crystal & symmetry & case & theory & remark & result \\
\hline
MgO & Fm-3m & F on O's site next to a vacancy of Mg, charge +2, spin 3/2, about C2v symmetry & HSE06 & HSE06, which gave the structure, may spread the hole too far & total spin population on the F atoms 0.00 electrons; total spin population on the Mg atoms -0.06 electrons; total spin population on the O atoms 3.06 electrons \\
monoclinic HfO2 & P21/c & F on O's site next to La on Hf's site, charge +1, spin 1/2, on the O site with 3 Hf at a mean 2.08 Å, about C1 symmetry & r²SCAN on HSE06 geometries & - & total spin population on the F atoms 0.00 electrons; total spin population on the Hf atoms -0.03 electrons; total spin population on the La atoms 0.03 electrons; total spin population on the O atoms 1.00 electrons \\